1. KCd5 in P6/mmm, no. 191, no spin: DFT (r2SCAN) energy of formation -0.09 eV per atom
2. Co8(AsPO7)(P2O7)3 in P1, no. 1: r2SCAN+U largest atomic moment 2.64 μB, magnetisation 0.00 T, lead of parallel spins over the best other order -3 meV per magnetic atom
3. Ni3Pd4Zn in P4/mmm: DFT (PBEsol) density 10.75 g/cm³, states at Fermi level 1.48 per eV per atom
4. Tl2V2O7 in Fd-3m, no. 227: r2SCAN+rVV10 density 8.06 g/cm³, energy above competing phases 106 meV/atom, cohesive energy 5.00 eV/atom, states at Fermi level 0.28 per eV per atom
5. Ti3SiO6 in P4/nmm, no. 129: r2SCAN+U volume 14.3 Å³ per atom
6. Ca4HfSi4O14·5H2O in P1, no. 1: r2SCANh volume 10.1 Å³ per atom
7. MnO in P42/mnm, no. 136, (100)-oriented surface: DFT (r2SCAN) surface energy 0.76 J/m²
8. SrNbVO6 in Pnc2, no. 30: DFT (r2SCAN) density 4.25 g/cm³, energy above competing phases 7 meV/atom, cohesive energy 6.30 eV/atom